Simulation summary

Task: estimate the PBE result for ZrSi₃O₈ (No. 160).
Answer: ΔE_f -2.9 eV/atom

Q: What does HSEsol give for a 2D form of platinum sulfide PtS₂ (on the lattice of PtSe2)?
A: The ionization potential (IP) is 6.8 eV.

Q: What does PBEsol give for the indium aluminum oxide InAl₃O₆ (No. 155)?
A: The cell volume per atom is 10 Å³ per atom.

Q: What does PBE give for tetragonal perovskite BaTiO₃ (-0.75% biaxial strain in the (001) plane)?
A: The mean electronic dielectric constant ε_∞ is 5.728, the orientationally averaged refractive index in the long-wavelength limit is 2.393 and the linear birefringence (e-ray index minus o-ray index) is -0.232.
When unstrained BaTiO3 (P4mm) is measured, the electronic permittivity is 5.4 and the size of the birefringence is 0.064 (single crystal, at 600 nm). When unstrained BaTiO3 (perovskite, P4mm) is measured, the refractive index is 2.4.

Q: What does PBE+D3 give for the tin carbide Sn₆C₅ (No. 12) (+4.5% shear strain between [010] and [001])?
A: The electronic DOS in a window of about ±0.4 eV centered on the Fermi energy is 0.306 states/eV per atom, the strain energy E_s is 5.903 meV atom⁻¹ and the shearing stress (τ) is 2.675 GPa.

Q: What does SevenNet-l3i5 (machine-learned potential) give for delta-Al₃Ni₂ (+0.8% uniaxial strain along [0001])?
A: The strain energy E_s is 0.574 meV atom⁻¹ and the σ (uniaxial, tension positive) is 1.659 GPa.

Task: estimate the LDA result for the hafnium titanium vanadium oxide HfTi₂VO₈ (No. 44) (remark: doubtful: it includes the strain energy of another functional's geometry).
Answer: ΔE_f -3.3 eV/atom

Task: estimate the MACE-MPA-0 (machine-learned potential) result for PbRuS4 (Cmmm).
Answer: cell volume per atom 23 Å³ per atom